Computed values

According to HISS, the O-site N dopant in amorphous InGaZnO (In/Ga/Zn = 5/1/6) (O site, pre-defect bonds 2.02/2.03 Å to Zn and 2.17/2.19 Å to In, EF = EC, vs. ½N2 and ½O2) (remark: a learned potential made the glass; not checked against measurements, and a related check on crystals missed; a single hole may be bound too weakly; one site in one model) has a defect formation energy, q = 0 of 4.91 eV. At the optB88-vdW//rev-vdW-DF2 level, BO adsorbed on Si-terminated Mo3Si(110) (remark: the same calculation in rev-vdW-DF2 missed its lab check) shows a formation energy E_f with respect to gaseous BH3, H2O and H2 of -1.84 eV. According to HISS, the O-site Cl dopant in amorphous InGaZnO (In/Ga/Zn = 2/1/1) (O site, d(O–Ga) = 1.83, 1.84 Å and d(O–Zn) = 2.03 Å in the pristine structure, EF = E_CBM, chemical potentials from ½Cl2 and ½O2) (remark: a learned potential made the glass; not checked against measurements; one site in one model) has a defect formation energy, q = +1 of 2.62 eV and a defect formation energy, q = -1 of 3.81 eV. According to RPBE//rev-vdW-DF2, CH3N(CH3)CH2CHN(CH2)CH2 on the Si-terminated (111) surface of NiSi2 (remark: the same calculation in rev-vdW-DF2 missed its lab check) has a formation energy E_f with respect to gaseous CH4, NH3 and H2 of 7.92 eV. According to r2SCAN+rVV10//rev-vdW-DF2, CH3CH on tetragonal WSi2(112) with Si termination (remark: the same calculation in rev-vdW-DF2 missed its lab check; the surface itself rearranges) has a formation energy referenced to gas-phase CH4 and H2 of 1.19 eV. According to r2SCAN+rVV10//rev-vdW-DF2, cyclo[C(CH2CH3)CH2CH2CH2CH2](ads) on RuAl(100), Al-terminated (remark: the same calculation in rev-vdW-DF2 missed its lab check) has a formation energy referenced to gas-phase CH4 and H2 of 5.30 eV. According to HISS, V_O near the a-Al2O3/a-SiO2 interface (4.7 Å from interface 1 in a-SiO2, coordinated by 2 Si, EF at the a-Al2O3 VBM, chemical potential referenced to O2 molecules) (remark: one site in one model; a lower state of another sort isn't counted; not checked against measurements) has a formation energy (q = +1) of 4.51 eV. According to r2SCAN+rVV10//rev-vdW-DF2, CCCHO adsorbed on Mo(110) (remark: the same calculation in rev-vdW-DF2 missed its lab check) has a formation energy E_f with respect to gaseous CH4, H2O and H2 of 2.56 eV.